Simulation summary

MgZr5P6 in C2/m by r2SCAN => reflectance (450 nm) 37 %, reflectance (550 nm) 37 %, reflectance (633 nm) 35 %, reflectance (650 nm) 35 %
tetragonal Sc2Pd8As in P4/mmm by r2SCAN (remark: metallic, and in good metals electrons carry most of the heat) => bulk over shear modulus 2.50, longitudinal sound speed 5.05 km/s, transverse sound speed 2.58 km/s, mean sound speed 2.89 km/s, Debye temperature 342 K, minimum lattice thermal conductivity 0.90 W/(m K)
triclinic CrSO4·5H2O in P-1 by r2SCAN+U+rVV10 => distance to the next valence band of its spin 0.12 eV
trigonal RhPd2In6 in P-3m1 by r2SCAN => states at the Fermi level per eV per atom of its element (Rh 4d) 0.56, states at the Fermi level per eV per atom of its element (Pd 4d) 0.18, states at the Fermi level per eV per atom of its element (In 5s) 0.069, states at the Fermi level per eV per atom of its element (In 5p) 0.38
orthorhombic Ra2Si5N8 in Pmn2_1 by r2SCAN => electrons per atom (filled shells, Si 3p) 1.2, band centre from the valence band top (filled shells, Si 3p) -5.09 eV, electrons per atom (filled shells, N 2p) 4.6, band centre from the valence band top (filled shells, N 2p) -3.31 eV
triclinic NbH10C4OS2Cl3 in P1 by r2SCAN+rVV10 shifted to the HSE06 gap => refractive index at 589 nm (at 44° from c) 1.84, refractive index at 589 nm (at 14° from b) 1.87, refractive index at 589 nm (at 50° from c) 1.93
monoclinic LiAu2F8 in C2/m by r2SCAN+rVV10 => electron mass within layers 4.7 m_e, electron density of states mass 5.4 m_e, effective density of conduction states at 300 K 3.2e+20 per cm³, distance to the next conduction band of its spin 2.26 eV, hole mass 5.8 m_e, hole mass within layers 4.3 m_e
LaRu4P4 in P4/mmm by r2SCAN => mean interband ε2 from 800 to 2500 nm 25
tetragonal CaSc2 in P4/nmm by r2SCAN => wavelength (dip in reflectance) 400 nm, reflectance (dip in reflectance) 34 %
orthorhombic La2Zn2Ga in Cmmm by r2SCAN => volume 24.0 Å³/atom
rhombohedral Y2PdTe in R3m by r2SCAN+rVV10 => formation energy -1.17 eV/atom
orthorhombic Y2Au3Al in Fmmm by r2SCAN => mean Bader charge (Y) 1.78 e, mean Bader charge (Au) -1.61 e, mean Bader charge (Al) 1.27 e
tetragonal La2Be2GeO7 in P-42_1m by r2SCAN => r2SCAN gap without the coupling 4.91 eV
Cu3NiS4 in I-42m by r2SCAN => unscreened plasma energy of free electrons 4.03 eV, least unscreened plasma energy over polarisations 3.95 eV, lowest plasmon 3.28 eV, width of clear window above plasmon 0.00 eV, plasmonic quality −ε1/ε2 at 633 nm 2.4, sunlight absorbed by an opaque piece 33 %
tetragonal YFeRhGe2 in I-4m2 by r2SCAN => electrons per atom (filled shells, Y 4d) 2.1, band centre from the Fermi level (filled shells, Y 4d) -2.82 eV, electrons per atom (filled shells, Fe 3d) 6.7, band centre from the Fermi level (filled shells, Fe 3d) -3.08 eV, electrons per atom (filled shells, Rh 4d) 8.4, band centre from the Fermi level (filled shells, Rh 4d) -3.01 eV
Na2MnBr2Cl2 in Cmmm by r2SCAN+U+rVV10 => energy above hull 1 meV/atom, density 3.14 g/cm³
RbSmHgTe3 in Cmcm by r2SCAN+rVV10 => mean Bader basin volume (Rb) 29.1 Å³, mean Bader basin volume (Sm) 19.9 Å³, mean Bader basin volume (Hg) 26.8 Å³, mean Bader basin volume (Te) 45.7 Å³
orthorhombic Ba8Bi3Sb2 in Cmmm, 121Sb Mössbauer spectrum by r2SCAN+rVV10 => isomer shift against InSb (Sb) 0.98 mm/s, quadrupole coupling (Sb) 2.05 mm/s, field gradient Vzz (Sb) -4.67 ×10²¹ V/m², field gradient's asymmetry (Sb) 0.32
cubic Cr2Co21B6 in Fm-3m by r2SCAN => elastic constant (C11) 310 GPa, elastic constant (C12) 163 GPa, elastic constant (C44) 113 GPa
tetragonal ZrTi2W in P4/mmm by r2SCAN => field gradient Vzz (Zr) -6.16 ×10²¹ V/m², field gradient's asymmetry (Zr) 0.00, quadrupole coupling size (Zr) 26.2 MHz, highest NQR line (Zr) 7.86 MHz, field gradient Vzz (Ti) 1.72 ×10²¹ V/m², field gradient's asymmetry (Ti) 0.00
tetragonal Y2FeAu in P4/mmm by r2SCAN => interband ε2 (0.5 eV) 81, interband ε2 (0.75 eV) 46, interband ε2 (1 eV) 31, interband ε2 (1.25 eV) 29, interband ε2 (1.5 eV) 18, interband ε2 (2 eV) 9.0
monoclinic Y6GeAs5 in C2/m by r2SCAN => wavelength (dip in reflectance) 500 nm, reflectance (dip in reflectance) 30 %
tetragonal Hf2Rh4Pd2B in I4/mmm by r2SCAN => mean Bader basin volume (Hf) 12.5 Å³, mean Bader basin volume (Pd) 16.2 Å³, mean Bader basin volume (Rh) 16.7 Å³, mean Bader basin volume (B) 5.6 Å³
tetragonal TcAlGe in I4mm by r2SCAN => elastic constant (C11) 351 GPa, elastic constant (C12) 113 GPa, elastic constant (C13) 102 GPa, elastic constant (C33) 370 GPa, elastic constant (C44) 172 GPa, elastic constant (C66) 161 GPa
cubic Hf3In in Pm-3m by r2SCAN => states at Fermi level with spin-orbit coupling 0.75 per eV per atom
monoclinic iron(II) dihydrogen pyrophosphate (FeH2P2O7) in C2/c by r2SCAN+U => volume 10.5 Å³/atom
orthorhombic FeCoB in Fmmm by r2SCAN => spin polarisation at Fermi level -59 %
orthorhombic In3(BF4)F2 in Cmcm by r2SCAN+rVV10 => gap slope with pressure -319 meV/GPa, calculated gap slope with log volume 4.68 eV, calculated least direct gap slope with log volume 3.83 eV, hydrostatic bulk modulus 14.7 GPa
triclinic Co2As2O5 in P-1 by HSE06 => sizes of the largest moments within atomic spheres (Co) 2.62 μB
Au5Zn5Al2 in R-3m by r2SCAN => formation energy -0.22 eV/atom
PdSb2F12 in P-1 by r2SCAN+rVV10 shifted to the HSE06 gap => onset of direct absorption at 1 per μm 2.89 eV, calculated onset above band gap 0.02 eV, onset of direct absorption at 10 per μm 5.81 eV, direct absorption at 589 nm 0.00 per μm, efficiency of an ideal solar cell 0.5 μm thick by direct absorption 3.9 %
hexagonal Sr2PdIn3 in P6_3/mmc by r2SCAN => formation energy -0.60 eV/atom